Computed values

HISS predicts that the (001) Ba$_{3}$GeO surface (Pnma, No. 62) (d$_{slab}$ = 7.4 Å) has an E$_{vac}$ − E$_{VBM}$ of 1.81 eV.